First-principles data

MACE-MPA-0 (machine-learned potential) gives GaCaBa (P4/nmm) a K_0 of 22 GPa.

DFT-PBEsol predicts that PdRh2PtAg2 (C2/m) has a K_0 of 203 GPa.

DFT-PBEsol predicts that Zn8AuMg3 (R3m) has a K_0 of 85 GPa.

PET-OMat-S (machine-learned potential) predicts that AuRbS2 (P4/mbm) has a K_0 of 24 GPa.

MACE-MPA-0 (machine-learned potential) gives HfTi7N4 (Imm2) a K_0 of 200 GPa.

DFT-PBEsol predicts that InMo5V6 (Immm) has a K_0 of 221 GPa.

PET-OMat-S (machine-learned potential) gives SnCu3Sb (P2_1/m) a K_0 of 84 GPa.

DFT-r2SCAN gives Sn3Ga12Sb6TeS2 (Fmm2) a K_0 of 49 GPa.

PET-OMAD-S (machine-learned potential) predicts that AgPt5Mg6 (P2/m) has a K_0 of 116 GPa.

MACE-MPA-0+D3(BJ) (machine-learned potential) predicts that Sn3S4Se2 (R3) has a K_0 of 36 GPa.

rev-vdW-DF2 gives Ga3InSe3S (Pm) a K_0 of 29 GPa.

DFT (LDA) gives Ag3Au2 (R-3m) a K_0 of 158 GPa.

DFT-r2SCAN predicts that In3Se4 (P-43m) has a K_0 of 28 GPa.

EAM (force field) predicts that FeNi7 (P-6m2) has a K_0 of 151 GPa.

EAM (force field) gives Ni4Pd4Pt (I4/mmm) a K_0 of 173 GPa.

DFT (LDA) predicts that antiperovskite SnBa3O (Pm-3m) has a K_0 of 45 GPa.

PET-OMAD-S (machine-learned potential) predicts that ZnAl2Ba12 (I4/m) has a K_0 of 9 GPa.

DFT-r2SCAN predicts that Cu5Au3In (Imm2) has a K_0 of 140 GPa.

DFT-HSE06 predicts that GaAl2P3 (Cc) has a K_0 of 90 GPa.

PET-OMat-S (machine-learned potential) predicts that Sn3CuAuCo (P-3m1) has a K_0 of 87 GPa.

PET-OMat-S (machine-learned potential) predicts that CoPtNi2 (I4/mmm) has a K_0 of 178 GPa.

DFT-r2SCAN predicts that NbHf2B6 (P6/mmm) has a K_0 of 273 GPa.

PET-OMat-S (machine-learned potential) gives Sn5MnV2Si (C2) (remark: doubtful: it relaxed to a cell whose proportions differ from the given one's by over 8%) a K_0 of 48 GPa.

SevenNet-l3i5 (machine-learned potential) gives Ga2Cs2AsPO (Cm) a K_0 of 19 GPa.

Stillinger-Weber (force field) predicts that Cd3Zn2S3Te2 (I-4m2) has a K_0 of 65 GPa.

MACE-MPA-0 (machine-learned potential) predicts that Cd5S4Se (R-3m) has a K_0 of 68 GPa.

PET-OMAD-S (machine-learned potential) gives Au6Ag2In (C2/m) a K_0 of 137 GPa.

MACE-MPA-0 (machine-learned potential) gives RhTa2Zr2 (I4/mmm) a K_0 of 162 GPa.

PET-OMat-S (machine-learned potential) gives MnSc2Ge2 (P4/mbm) (remark: not the ground state) a K_0 of 84 GPa.

MACE-MPA-0 (machine-learned potential) gives RuLiO3 (C2/m) a K_0 of 69 GPa.

DFT-r2SCAN gives AlSc3Se4Te2 (C2) a K_0 of 48 GPa.

DFT-PBEsol gives In2SbSe (C2/m) a K_0 of 59 GPa.